Simulation summary

formula; system; functional; remark; energy cost of releasing the etch product from the surface into the gas phase [eV]
alpha-AlF₃ (011̄2), 6-fold coordinated site; reaction Al(OH)2* + F* → Al vacancy + AlF(OH)2(g) at a top Al atom (originally bonded to 6 F), 1.92 nm² cell; r²SCAN+rVV10; not checked against measurements; 6.47